First-principles data

DFT (r2SCAN) predicts that a neutral calcium monovacancy in double perovskite Ca2FeSbO6 (40-atom cell, chemical potentials of the pure elements) (remark: not the ground state) has an E_form of 8.89 eV.
PET-MAD-S 1.6 (machine-learned potential) predicts that a neutral copper monovacancy (site 3 of 3) in Mg2ScCu9 (space group C2/m, no. 12) (36-atom cell, chemical potentials of the pure elements) has an E_form of 1.25 eV.
MACE-MPA-0 (machine-learned potential) gives a neutral tellurium-on-sulfur antisite defect in SnGe2STe2 (space group P3m1, no. 156) (24-atom cell, chemical potentials of the pure elements) an E_form of 0.19 eV.
DFT (PBEsol) predicts that a neutral Ne interstitial in La12AlSn3 (space group P4/mmm) (32-atom cell, from the pure elements) (remark: doubtful) has an E_form of 3.10 eV.
DFT (r2SCAN) predicts that a neutral Se vacancy in CoPSe (space group P213) (48-atom cell, from the pure elements) has an E_form of 3.62 eV.
SevenNet-0 (machine-learned potential) predicts that a neutral nickel monovacancy in Ti3Ni2Si3 (space group Cmcm, no. 63) (48-atom cell, chemical potentials of the pure elements) has an E_form of 1.47 eV.
optPBE-vdW predicts that a neutral palladium-on-copper antisite defect in Hf4PdCu (space group Cmmm, no. 65) (36-atom cell, chemical potentials of the pure elements) (remark: doubtful: it includes the strain energy of another functional's geometry) has an E_form of -0.99 eV.
OFR2 predicts that a neutral Al interstitial in Ga4AlAs3Sb2 (space group Cm) (30-atom cell, from the pure elements) (remark: doubtful: it includes the strain energy of another functional's geometry) has an E_form of 2.62 eV.
DFT (r2SCAN) predicts that a neutral zirconium monovacancy (site 1 of 2) in Zr3MoRu2Si3 (space group Cm, no. 8) (27-atom cell, chemical potentials of the pure elements) has an E_form of 4.97 eV.
DFT (LDA) gives a neutral silicon monovacancy (site 2 of 4) in ordered Sn0.6Si0.4 (space group Cm, no. 8) (30-atom supercell, Si-rich conditions) an E_form of 1.81 eV.
hybrid DFT (HSE06) gives a neutral Ga-on-P antisite (site 3 of 3) in Ga3P2As (space group C222) (24-atom cell, from the pure elements) (remark: doubtful: it includes the strain energy of another functional's geometry) an E_form of 2.72 eV.
DFT (r2SCAN) gives a neutral Y vacancy in YFe2GeP (space group I4mm) (25-atom cell, from the pure elements) an E_form of 4.47 eV.
PET-OMat-S (machine-learned potential) gives neutral carbon in an interstitial position in Hf2Pt9Pd (space group P4/mmm, no. 123) (24-atom cell, chemical potentials of the pure elements) an E_form of 1.36 eV.
hybrid DFT (HSE06) gives neutral xenon in an interstitial position in Ti2AlSn (space group P4/mmm, no. 123) (32-atom cell, chemical potentials of the pure elements) (remark: doubtful: it includes the strain energy of another functional's geometry) an E_form of 9.45 eV.
DFT (r2SCAN) gives a neutral Zr vacancy (next to 4 Co and 3 Si) in Zr2CoSi (space group Pmc21) (32-atom cell, from the pure elements) an E_form of 4.17 eV.
DFT (r2SCAN) predicts that a neutral nickel monovacancy (site 2 of 2) in CoNi4Si10 (space group C2/m, no. 12) (45-atom cell, chemical potentials of the pure elements) has an E_form of 2.81 eV.
PET-MAD-S 1.6 (machine-learned potential) gives a neutral lanthanum self-interstitial in LaNiGe (space group P4/nmm, no. 129) (24-atom cell, chemical potentials of the pure elements) an E_form of 2.37 eV.
DFT (LDA) gives a neutral aluminum monovacancy (4-fold site) in La2Zn5Al3 (space group P-4m2, no. 115) (40-atom cell, chemical potentials of the pure elements) (remark: doubtful: it includes the strain energy of another functional's geometry) an E_form of 1.63 eV.
PET-MAD-S 1.6 (machine-learned potential) predicts that a neutral mercury-on-cadmium antisite defect (site 4 of 5) in Cd5Hg2ZnS8 (space group P1, no. 1) (32-atom cell, chemical potentials of the pure elements) has an E_form of 1.22 eV.
DFT (PBEsol) predicts that a neutral scandium monovacancy (site 2 of 2) in Sc3Pd12Sn (space group P4/mmm, no. 123) (32-atom cell, chemical potentials of the pure elements) has an E_form of 5.37 eV.
DFT (r2SCAN) predicts that a neutral silicon monovacancy in Zr4GaSi (space group I422, no. 97) (24-atom cell, chemical potentials of the pure elements) has an E_form of 3.57 eV.
mBEEF predicts that neutral hydrogen in an interstitial position in ordered Hf1.5Zr0.5N (space group C2/m, no. 12) (36-atom cell, chemical potentials of the pure elements) (remark: doubtful: it includes the strain energy of another functional's geometry) has an E_form of -1.05 eV.
hybrid DFT (HSE06) gives a neutral aluminum monovacancy in Na3AlAs2 (space group Ibam, no. 72) (48-atom cell, chemical potentials of the pure elements) an E_form of 3.98 eV.
optB86b-vdW gives a neutral bismuth monovacancy in a sheet of Bi2Sb2S3Te3 (20-atom cell, chemical potentials of the pure elements) (remark: doubtful: it includes the strain energy of another functional's geometry) an E_form of 2.70 eV.